First-principles data

At the r2SCAN ΔSCF on r2SCAN+rVV10 geometries level, a C atom (bonded to 3 F, and to Rh of the surface) of intact adsorbed CF3 on bare Rh(111) (coverage 1.01 per nm²) (remark: its lab check passed, but had no case like this) shows a BE(C 1s) relative to the Fermi edge with single-line experimental calibration of 289.23 eV.
According to RPBE ΔSCF on r2SCAN+rVV10 geometries, a C atom (in C2H5; bonded to 3 H and C, and to Mo of the surface) of reacted GaEt3 (split into C4H10Ga (on Mo) and C2H5 (on Mo)) on adsorbate-free Mo (110) facet (0.89 nm⁻² coverage) (remark: its lab check passed, but had no case like this; other products may be lower) has a BE(C 1s) relative to the Fermi edge with single-line experimental calibration of 285.04 eV.
According to r2SCAN ΔSCF on r2SCAN+rVV10 geometries, a C atom (in C16H42N4Zr; bonded to 3 H and C; one of 8 alike) of reacted Zr(NEt2)4 (turned into C16H42N4Zr (with H2 from the slab, on O)) on α-cristobalite SiO2(101) slab with single (Q3) silanols at a coverage of 4.9 nm⁻² (0.61 nm⁻² coverage) (remark: its lab check passed, but had no case like this; other products may be lower) has a C 1s core-level binding energy (CLBE, from the surface's pre-adsorption vacuum level, aligned to one measured peak) of 290.71 eV.
According to RPBE ΔSCF on r2SCAN+rVV10 geometries, a C atom (bonded to 3 H and C; C-C 1.48 Å) of intact adsorbed acetylacetone (enol) on CoSi2(111) (bare, Si-Co-Si termination) (0.91 nm⁻² coverage) (remark: its lab check passed, but had no case like this) has a BE(C 1s) relative to the Fermi edge with single-line experimental calibration of 285.17 eV.
At the HSE06 ΔSCF on r2SCAN+rVV10 geometries level, a C atom (in C9H24HfN3; bonded to 3 H and C; one of 3 alike) of the adsorbed product of the step Ge-H* + Hf(NEtMe)4 → Ge-Hf(NEtMe)3* + HNEtMe on Ge(100)-(2×1) with two H atoms per dimer, one at each end (0.78 nm⁻² coverage) (remark: its lab check passed, but had no case like this; the product may have lower forms) shows a C 1s core-level binding energy (CLBE, from the surface's pre-adsorption vacuum level, aligned to one measured peak) of 289.94 eV.
At the PBEsol ΔSCF on r2SCAN+rVV10 geometries level, a C atom (in C2H3O; bonded to 3 H and C) of reacted acetic acid (split into C2H3O (on Ir and O) and OH (on Ir)) on (2×2)-O_fcc/Ir(111) at θ_O = 0.25 (0.98 nm⁻² coverage) (remark: other products may be lower) shows a BE(C 1s) relative to the Fermi edge with single-line experimental calibration of 284.63 eV.
At the r2SCAN ΔSCF on r2SCAN+rVV10 geometries level, a C atom (in C2H6In; bonded to 3 H and In; one of 2 alike) of the adsorbed product of the step O-H* + InMe3 → O-InMe2* + CH4 on hydroxylated w-ZnO(0001) with a bridging OH coverage of 5.6 nm⁻² (0.92 nm⁻² coverage) (remark: its lab check passed, but had no case like this; the slab has an unscreened polarization field; the slab's own field lowers the top's lines by roughly 0.2 eV against the substrate's; the product may have lower forms) shows a C 1s core-level binding energy (CLBE, from the surface's pre-adsorption vacuum level, aligned to one measured peak) of 287.10 eV.
At the HSE06 ΔSCF on r2SCAN+rVV10 geometries level, a C atom (in C8H8O2Ru; bonded to O and Ru; one of 2 alike) of the adsorbed product of the step Ru(chd)(CO)3 → Ru(chd)(CO)2* + CO (chd = 1,3-cyclohexadiene) on HfO2(-111) (monoclinic, hydroxylated, 2.3 terminal OH nm⁻² + 2.3 bridging OH nm⁻²) (0.76 nm⁻² coverage) (remark: its lab check passed, but had no case like this; the product may have lower forms) shows a C 1s core-level binding energy (CLBE, from the surface's pre-adsorption vacuum level, aligned to one measured peak) of 292.41 eV.
According to HSE06 ΔSCF on r2SCAN+rVV10 geometries, a C atom (bonded to H and 2 C, and to Al of the surface) of intact adsorbed MgCp2 on bare (10-10) face of AlN (1.08 nm⁻² coverage) (remark: its lab check passed, but had no case like this; partly dissociated, with a bond stretched by over 18%) has a C 1s core-level binding energy (CLBE, from the surface's pre-adsorption vacuum level, aligned to one measured peak) of 289.67 eV.
According to RPBE ΔSCF on r2SCAN+rVV10 geometries, a C atom (in CO; bonded to O, and to 3 Co of the surface) of the adsorbed product of the step Ru(dmbd)(CO)3 → Ru(dmbd)(CO)2* + CO* (dmbd = 2,3-dimethylbutadiene) on adsorbate-free Co (0001) facet (1.19 nm⁻² coverage) (remark: its lab check passed, but had no case like this; the product may have lower forms) has a BE(C 1s) relative to the Fermi edge with single-line experimental calibration of 285.09 eV.
At the HSE06 ΔSCF on r2SCAN+rVV10 geometries level, a C atom (bonded to H and 2 N) of gaseous N,N'-diisopropylformamidine (HiPr-fmd) (gas phase, single molecule) shows a C 1s core ionization energy (vacuum-level reference, calibrated using one measured peak) of 292.03 eV and a ΔEB(C 1s) relative to C bound to 4 H in CH4(g) of 1.19 eV.
At the HSE06 ΔSCF on r2SCAN+rVV10 geometries level, a C atom (bonded to O and Co; one of 2 alike) of intact adsorbed CoCp(CO)2 on clean α-Al2O3(0001) slab (0.73 nm⁻² coverage) (remark: its lab check passed, but had no case like this; less sure, as electrons probably drifted into a level that the hole pulls down) shows a C 1s core-level binding energy (CLBE, from the surface's pre-adsorption vacuum level, aligned to one measured peak) of 293.65 eV.
According to RPBE ΔSCF on r2SCAN+rVV10 geometries, a C atom (bonded to 3 H and In; one of 3 alike) of intact adsorbed InMe3 on TiN(111), with a full layer of O in the places of the next N, and H on one O in three (coverage 1.08 per nm²) (remark: its lab check passed, but had no case like this; an idealized termination; the hole is probably overscreened in this small cell) has a BE(C 1s) relative to the Fermi edge with single-line experimental calibration of 284.13 eV.
At the PBEsol ΔSCF on r2SCAN+rVV10 geometries level, a C atom (bonded to H and 2 C, and to Si of the surface) of intact adsorbed pyridine on bare NiSi(010), in the setting Pnma, whose b is the shortest axis (coverage 0.89 per nm²) (remark: its lab check passed, but had no case like this; the thin slab distorts; the surface is metastable, as it has a lower form) shows a BE(C 1s) relative to the Fermi edge with single-line experimental calibration of 284.83 eV.
According to r2SCAN ΔSCF on r2SCAN+rVV10 geometries, a C atom (in C4F6, which has no bond to the surface; bonded to F and 2 C; one of 2 alike) of reacted octafluorocyclobutane (split into C4F6 (with no bond to the surface) and 2 × F (on Si)) on clean Si(100)-p(2×2) with buckled dimers (0.85 nm⁻² coverage) (remark: its lab check passed, but had no case like this; other products may be lower; less sure, as electrons probably drifted into a level that the hole pulls down) has a C 1s core-level binding energy (CLBE, from the surface's pre-adsorption vacuum level, aligned to one measured peak) of 293.55 eV.
At the r2SCAN ΔSCF on r2SCAN+rVV10 geometries level, a C atom (bonded to H and 2 C; one of 4 alike) of intact adsorbed MgCp2 on amorphous Si3N4 with 4.3 NH2 and 4.3 NH per nm² (coverage 0.86 per nm²) (remark: its lab check passed, but had no case like this; one small patch, and a learned potential made the glass; the surface is metastable, as it has a lower form; partly dissociated, with a bond stretched by over 18%) shows a C 1s core-level binding energy (CLBE, from the surface's pre-adsorption vacuum level, aligned to one measured peak) of 287.23 eV.
At the r2SCAN ΔSCF on r2SCAN+rVV10 geometries level, a C atom (in C2H5S; bonded to 3 H and C) of the adsorbed product of the step OH* + EtSH → SEt* + H2O on hydroxylated (0001) surface of hexagonal La2O3 with 10.0 OH groups per nm² (0.83 nm⁻² coverage) (remark: its lab check passed, but had no case like this; one of several forms of this termination; the surface is metastable, as it has a lower form; the product may have lower forms; a little less sure, as it converged slowly) shows a C 1s core-level binding energy (CLBE, from the surface's pre-adsorption vacuum level, aligned to one measured peak) of 289.25 eV.
According to HSE06 ΔSCF on r2SCAN+rVV10 geometries, a C atom (bonded to 3 H and Al, and to In of the surface) of intact adsorbed AlMe3 on InGaZnO4 (amorphous, bare surface) (0.86 nm⁻² coverage) (remark: its lab check passed, but had no case like this; one small patch, and a learned potential made the glass; at best metastable, as a reacted form is lower) has a C 1s core-level binding energy (CLBE, from the surface's pre-adsorption vacuum level, aligned to one measured peak) of 289.63 eV.
According to PBEsol ΔSCF on r2SCAN+rVV10 geometries, a C atom (bonded to O and 2 C, and to O of the surface) of intact adsorbed hexafluoroacetylacetone (enol) on hydroxylated monoclinic ZrO2(-111), with 4.5 bridging OH per nm² (coverage 0.75 per nm²) (remark: its lab check passed, but had no case like this; at best metastable, as a reacted form is lower; a bond of the surface opens) has a C 1s core-level binding energy (CLBE, from the surface's pre-adsorption vacuum level, aligned to one measured peak) of 293.37 eV.
At the PBEsol ΔSCF on r2SCAN+rVV10 geometries level, a C atom (bonded to 3 H and O; C-O 1.42 Å; one of 3 alike) of intact adsorbed Ti(OMe)4 on bare (110) face of RuAl (1.00 nm⁻² coverage) (remark: its lab check passed, but had no case like this) shows a BE(C 1s) relative to the Fermi edge with single-line experimental calibration of 285.80 eV.
According to PBEsol ΔSCF on r2SCAN+rVV10 geometries, a C atom (bonded to 2 H, O and C) of gaseous butanol (BuOH) (isolated molecule) has a C 1s core ionization energy (vacuum-level reference, calibrated using one measured peak) of 292.10 eV and a ΔEB(C 1s) relative to C bound to 4 H in CH4(g) of 1.26 eV.
At the PBEsol ΔSCF on r2SCAN+rVV10 geometries level, a C atom (bonded to 2 O and C) of gaseous trifluoroacetic acid (CF3COOH) (gas phase, single molecule) shows a C 1s core ionization energy (vacuum-level reference, calibrated using one measured peak) of 296.24 eV and a ΔEB(C 1s) relative to C bound to 4 H in CH4(g) of 5.40 eV.
At the r2SCAN ΔSCF on r2SCAN+rVV10 geometries level, a C atom (in C8H20N2Si; bonded to 3 H and C; C-C 1.52 Å; one of 3 alike) of reacted SiH2(NHtBu)2 (split into C8H21N2Si (on Ru) and H (on Ru)) on adsorbate-free Ru (0001) facet (0.63 nm⁻² coverage) (remark: its lab check passed, but had no case like this; other products may be lower) shows a BE(C 1s) relative to the Fermi edge with single-line experimental calibration of 284.44 eV.
At the r2SCAN ΔSCF on r2SCAN+rVV10 geometries level, a C atom (bonded to 2 H, N and C; one of 4 alike) of gaseous tetrakis(ethylmethylamido)tin (Sn(NEtMe)4) (isolated molecule) shows a C 1s core ionization energy (vacuum-level reference, calibrated using one measured peak) of 290.79 eV, a ΔEB(C 1s) relative to C bound to 4 H in CH4(g) of -0.05 eV, an initial-state C 1s chemical shift referenced to C bonded to 4 H atoms in the free CH4 molecule of 1.09 eV and a screening contribution to the C 1s binding energy shift with respect to C bound to 4 H atoms in gaseous CH4 of -1.14 eV.
According to PBEsol ΔSCF on r2SCAN+rVV10 geometries, a C atom (in C3H7Cl2Si; bonded to 2 H, C and Si) of reacted Si(nPr)Cl3 (split into C3H7Cl2Si (on Cu) and Cl (on Cu)) on adsorbate-free Cu (111) facet (1.14 nm⁻² coverage) (remark: its lab check passed, but had no case like this; other products may be lower) has a BE(C 1s) relative to the Fermi edge with single-line experimental calibration of 283.91 eV.